{"formula": "reaction Ru(CH2CHCHCH2)(PhEt)* → Ru(cyclo[C(CHCH3)CHCHCHCHCH])(CH2CHCHCH2)* + H* on Ru(0001) precovered with 7.5 H per nm²", "case": "1.59 nm² cell, PhEt: ethylbenzene", "xc": "harmonic transition-state theory on optB88-vdW//rev-vdW-DF2", "remark": "the same calculation in rev-vdW-DF2 missed its lab check on clean surfaces' barriers; may be too fast, as any rise to the separated fragments isn't counted", "base-10 logarithm of the forward reaction rate constant in s⁻¹ at 200 °C": 8.9, "base-10 logarithm of the forward reaction rate constant in s⁻¹ at 300 °C": 9.6, "base-10 logarithm of the forward reaction rate constant in s⁻¹ at 400 °C": 10.1, "log10 of the reactive uptake coefficient at 300 °C, excluding site blocking by the layer": 0.0}
{"formula": "gaseous GaEt3", "case": "name: triethylgallium (TEGa)", "xc": "ωB97M-V//ωB97X-D3(BJ)", "cation relaxation energy (E_relaxed − E_neutral geometry) [eV]": -0.90}
{"formula": "o-Hf0.5Zr0.5O2(100)/a-SiO2 heterostructure", "case": "O atom (bonded to 2 Zr at 2.06 to 2.23 Å and 2 Hf at 2.26 to 2.35 Å; 2.2 Å from the defect's centre; 2.4 Å into the orthorhombic Hf0.5Zr0.5O2 from the interface) at an O vacancy (charge +1; spin moment 1 μB; 3.0 Å into the orthorhombic Hf0.5Zr0.5O2 from the interface) in a stack", "xc": "PBEsol ΔSCF on HSE06 geometries", "remark": "atoms' shifts narrowly missed their lab check; one small model of the interface; the alloy is an ordered stand-in; the mean of any spin-split line", "core-level O 1s binding-energy shift (relative to the mean line inside the orthorhombic Hf0.5Zr0.5O2 without the defect) [eV]": 0.37}
{"formula": "monoclinic HfO2", "sg": "P21/c", "case": "vanadium (V, which isn't a vacancy) on Hf's site, net spin 1 μB at charge 0 and 2 μB at charge -1", "xc": "HSE06 hybrid DFT", "remark": "from an extrapolated curve; such barriers missed their lab check, and real ones can be far lower", "electron capture barrier Eb (classical, CCD, initial charge state q = 0) [eV]": 0.87}
{"formula": "amorphous form of HfF4", "case": "reaction Hf(PMe3)* + 4 F* → Hf vacancy + HfF4(PMe3)(g) at a top Hf atom (originally bonded to 6 F), 1.39 nm^2 surface supercell", "xc": "HSE06-D3(BJ)//r2SCAN+rVV10", "remark": "not checked against measurements; one site of one small amorphous model", "E_des(etch product) [eV]": 3.39}
{"formula": "(101) face of alpha-cristobalite (SiO2) bearing 4.9 silicon-bonded CH3 groups per square nanometer", "case": "surface Si atom (bonded to 3 O, and to O of the adsorbate; 2.3 Å below the adsorbate-free surface's top heavy atom) beside reacted O2 (turned into CH3O2 (with CH3 from the slab, on Si)), at a coverage of 0.61/nm²", "xc": "PBEsol ΔSCF on r2SCAN+rVV10 geometries", "remark": "its lab check passed, but had no case like this; other products may be lower", "silicon 2p3/2 ionisation energy referred to the adsorbate-free surface's vacuum level after calibration against a single measured line [eV]": 107.37, "Si 2p3/2 binding energy shift relative to the substrate peak [eV]": 0.15}
{"formula": "amorphous In-Ga-Zn oxide (In:Ga:Zn = 1:1:4)", "case": "Zn atom (bonded to 4 O and 1 H; to 5 O without the defect; 1.95 Å from the defect) at an O vacancy holding one H (charge +1; as H on metal; the missing O was bonded to 1 In, 1 Ga and 1 Zn; nearest metals In at 1.8 Å, Zn at 2.5 Å, Ga at 2.6 Å, In at 3.2 Å and Zn at 3.4 Å)", "xc": "r2SCAN meta-GGA", "remark": "such values missed their lab check; a learned potential made the glass", "electric quadrupole interaction constant C_Q(⁶⁷Zn) [MHz]": -14.8, "asymmetry ηQ of the quadrupole coupling tensor": 0.89}
{"formula": "an isolated pair of neutral S and Bi atoms", "case": "lowest electronic state found, spin-unrestricted", "xc": "scalar-relativistic r2SCAN", "spin-squared expectation value ⟨S²⟩ at 0.7 Å": 0.76, "spin-squared expectation value ⟨S²⟩ at 0.8 Å": 0.76, "spin-squared expectation value ⟨S²⟩ at 0.9 Å": 0.76, "spin-squared expectation value ⟨S²⟩ at 1 Å": 0.76, "spin-squared expectation value ⟨S²⟩ at 1.1 Å": 0.76, "spin-squared expectation value ⟨S²⟩ at 1.2 Å": 0.76}
{"formula": "amorphous SiOₓ with x = 1.75 (modelled as Si40O70)", "case": "reaction Si-O + HF → Si-F + H-O of one molecule with one Si-O bond, mean over 3 typical bonds", "xc": "r2SCAN on r2SCAN+rVV10 geometries", "remark": "barely checked against measurements; the glass is a bond-switching model; probably about 0.2 eV too low, to judge by coupled cluster on molecules; at some sites the attacked bond doesn't fully break; at some sites a higher saddle may lie on the way", "TS energy (relative to the isolated molecule and bare glass) [eV]": 1.15, "reaction barrier measured from the molecule's most stable state beside the bond [eV]": 1.47}
{"formula": "In_4 on H-terminated Si(100)-(2×1), one H per dimer atom", "case": "most stable cluster geometry obtained, surface reaction not included", "xc": "r2SCAN+rVV10", "remark": "this method missed its lab check; rests on an intact structure that is metastable against reacting with the surface; the flat form isn't level", "Eb = [n E_adatom/slab − E_cluster/slab − (n − 1) E_slab]/n [eV]": 0.50, "detachment energy of one atom to an isolated adatom [eV]": 0.74, "energy released per atom on forming the adsorbed cluster from free gas-phase atoms (positive if exothermic) [eV]": 1.60, "energy cost of dividing into two surface-bound clusters with 2 and 2 atoms [eV]": 0.90}
{"formula": "amorphous Ta2O5 with 4.7 OH per 100 Å² of surface", "case": "reaction HfCp(NMe2)3 → Hf(C5H5)(NMe2)2* + NMe2* (HfCp(NMe2)3 = (cyclopentadienyl)tris(dimethylamido)hafnium), simulation cell cross-section 1.27 nm²", "xc": "rev-vdW-DF2//r2SCAN+rVV10", "remark": "r2SCAN+rVV10 missed its lab check on barriers; one patch of a glass that a learned potential made; the slab has a lower form", "activation barrier from the adsorbed state [eV]": 0.27, "ETS relative to the separated reactants [eV]": -1.42}
{"formula": "ligand-exchange equilibrium [WO2F3(H2O)]⁻ + HF ⇌ [WOF4(OH)]⁻ + H2O in water", "xc": "ωB97M-V/C-PCM//B3LYP-D4 with no outer waters", "remark": "not checked against measurements, and ωB97M-V/SMD's mean absolute error on binding constants is 8.1 log units", "log K at 25 °C": 3.7}
{"formula": "the gas-phase abstraction Ta(CH3)3Cl2 + SiH3 → Ta(CH3)3Cl + SiH3Cl", "xc": "PBE0-D3(BJ)//ωB97X-D3(BJ)", "remark": "the same calculation in ωB97M-V missed its lab check on transition metals' reaction enthalpies; strong spin-orbit coupling is left out", "enthalpy of reaction at 298 K [kJ/mol]": -26.9}
{"formula": "surface reaction CHC(CF3)O_ads → CHC(CF2)O_ads + F_ads on single-crystal Cu(111)", "xc": "harmonic transition-state theory on RPBE//rev-vdW-DF2", "base-10 logarithm of the forward reaction rate constant in s⁻¹ at 200 °C": -1.3, "base-10 logarithm of the forward reaction rate constant in s⁻¹ at 300 °C": 1.2, "base-10 logarithm of the forward reaction rate constant in s⁻¹ at 400 °C": 2.9, "log10 of the site-normalized backward rate constant in s⁻¹ at unit coverages, 300 °C": 9.5}
{"formula": "monoclinic (P21/c) Hf0.5Zr0.5O2 with Al on 12.5% of the cation sites, Si on 6.25% of the cation sites and compensating vacancies on 3.12% of the O sites", "case": "stress-free, one quasi-random Hf13Zr13Al4Si2O62 cell", "xc": "r2SCAN+rVV10", "mean BEC of Al [e]": 3.27, "mean BEC of Hf [e]": 5.06, "mean BEC of Zr [e]": 5.13, "mean BEC of Si [e]": 3.67, "mean BEC of O [e]": -2.47}
{"formula": "5-layer stack of BN in Ab Ca Ab Bc Ca stacking", "case": "stacking order: bottom → top, anions: uppercase", "xc": "DFT-LDA", "remark": "not checked against measurements", "ΔV (electrostatic potential averaged over atomic sites, layer 2 − layer 1, counted from the bottom) [mV]": -126.4, "ΔV (electrostatic potential averaged over atomic sites, layer 3 − layer 2, counted from the bottom) [mV]": 142.7, "ΔV (electrostatic potential averaged over atomic sites, layer 4 − layer 3, counted from the bottom) [mV]": 147.8, "ΔV (electrostatic potential averaged over atomic sites, layer 5 − layer 4, counted from the bottom) [mV]": 131.3}
{"formula": "oxygen interstitial near the heterointerface of an amorphous Al2O3 film on amorphous InGaZnO4", "case": "d = 5.0 Å from interface 2 into a-Al2O3, first shell: 2 Al / 1 O (charge 0), 3 Al (charge -2)", "xc": "HISS", "remark": "one site in one model; the same calculation in HSE06 missed its lab check", "Fermi level above the amorphous InGaZnO4 VBM at which charge states 0 and -2 have equal formation energy [eV]": 2.70}
{"formula": "amorphous HfO2 film between (110)-oriented tungsten electrodes", "case": "model's 2 Hf atoms bonded to four O and one W in the amorphous HfO2 in a stack", "xc": "PBEsol on r2SCAN geometries", "remark": "atoms' shifts narrowly missed their lab check; one small model of the interface; the stack has a lower, rebuilt form; the shift's zero is unsure by a few tenths of an eV; the frozen core made Hf's shifts 21% too large in test molecules", "mean Hf 4f binding energy shift in the initial-state approximation, relative to the average binding energy in amorphous HfO2 at 3–5.5 Å from the metal [eV]": -0.57, "lowest Hf 4f binding energy shift in the initial-state approximation, relative to the average binding energy in amorphous HfO2 at 3–5.5 Å from the metal [eV]": -0.71, "maximum initial-state contribution to the Hf 4f binding-energy shift, measured from the mean line 3 to 5.5 Å into the amorphous HfO2 from the metal [eV]": -0.42}
{"formula": "gaseous ZnMe2(NHMe2)", "case": "name: (dimethylamine)dimethylzinc", "xc": "binary-encounter-Bethe (BEB) theory on Hartree-Fock orbitals with an ωB97M-V threshold", "remark": "not checked against measurements", "total electron impact ionisation cross-section at 10 eV [Å²]": 0.270, "total electron impact ionisation cross-section at 12 eV [Å²]": 0.863, "total electron impact ionisation cross-section at 15 eV [Å²]": 2.30, "total electron impact ionisation cross-section at 20 eV [Å²]": 5.82, "total electron impact ionisation cross-section at 30 eV [Å²]": 11.2, "total electron impact ionisation cross-section at 50 eV [Å²]": 15.8}
{"formula": "aqueous cleavage of the Ge-N bond of Ge(OH)3-NHGeH3 (a cluster model of germanium oxynitride) by H3PO4", "case": "associative attack at 1 molar etchant, with 3 more water molecules included explicitly", "xc": "r2SCAN-D4/SMD//B3LYP-D4", "remark": "this method missed its lab check", "G(reactant complex) − G(separated reactants) at 25 °C [kJ/mol]": -13.7, "ΔG_TS1 relative to the sum of the isolated reactants (Ge–O bond making, T = 25 °C) [kJ/mol]": -4.9, "Gibbs free energy of the intermediate (adduct) relative to the separated reactants at 25 °C [kJ/mol]": -38.0, "Gibbs energy at 25 °C of the second transition state, where the germanium–nitrogen bond breaks, referenced to infinitely separated reactants [kJ/mol]": 6.7, "Gibbs free energy of the product complex relative to the separated reactants at 25 °C [kJ/mol]": -45.5}
{"formula": "conversion of surface-bound cyclo[C(CH2)CHCHCHCH] to cyclo[C(CH2)CCHCHCH] by O adatoms, with OH* as co-product, on Pt(111)", "xc": "rev-vdW-DF2", "carbon-hydrogen distance in the activated complex (bond being broken) [Å]": 1.50, "TS H···O distance (bond formation) [Å]": 1.16, "ν‡ (magnitude of the imaginary frequency, fixed slab) [1/cm]": 1005, "net Bader charge of the adsorbate at the transition state [e]": -0.49, "ZPE correction to Ea,fwd [eV]": -0.15}
{"formula": "an O vacancy with added F near the interface of amorphous HfO2 on amorphous In3GaZn2O8", "case": "0.5 Å into the amorphous In3GaZn2O8 from interface 2", "xc": "r2SCAN meta-GGA", "remark": "one site in one model; the defect moves or rebonds away from this site; a lower structure may be missing; not checked against measurements", "binding energy of F relative to interstitial F at 5.4 Å into the amorphous In3GaZn2O8, positive for bound, EF at the a-In3GaZn2O8 VBM [eV]": 0.53, "binding energy of F relative to interstitial F at 5.4 Å into the amorphous In3GaZn2O8, positive for bound, EF at the a-In3GaZn2O8 midgap [eV]": 1.34, "binding energy of F relative to interstitial F at 5.4 Å into the amorphous In3GaZn2O8, positive for bound, EF at the a-In3GaZn2O8 CBM [eV]": 1.34}
{"formula": "L21 MgNi2Sn", "xc": "PBEsol + Boltzmann transport with electron-phonon scattering", "remark": "the same calculation in r2SCAN missed its lab check", "intrinsic (phonon-limited) resistivity ρ at 295 K [micro-ohm cm]": 8.12, "EMFP at 295 K (ρλ product / phonon-limited resistivity) [nm]": 10.0}
{"formula": "CaNi2P2", "sg": "I4/mmm", "case": "r2SCAN structure", "xc": "PBEsol + Boltzmann transport with a constant relaxation time", "remark": "the same calculation in r2SCAN missed its lab check on Hall coefficients for a constant mean free path", "normal Hall coefficient at 295 K (low field along a, negative for n-type conduction) [×10⁻¹⁰ m³/C]": -0.464, "normal Hall coefficient at 295 K in a weak magnetic field parallel to c (negative for n-type conduction) [×10⁻¹⁰ m³/C]": 0.408, "directionally averaged low-field Hall coefficient R0 at T = 295 K [×10⁻¹⁰ m³/C]": -0.173}